First-principles data

NH3 on the rutile SnO2 (110) surface, bare, molecularly adsorbed at 0.78 per nm²; r2SCAN+rVV10; shortest bond from adsorbate N to surface Sn: 2.22 Å; shortest hydrogen bond (N-H···O, from the adsorbate's H to the acceptor): 1.94 Å; largest change in N-H bond length on adsorption: 0.024 Å